DFT results

VTiP (Pnma), (001) surface plane; r2SCAN; γ_surf 2.54 J/m2
GaIn₂ (I4/mcm), (321) surface plane; r2SCAN+rVV10; γ_surf 0.59 J/m2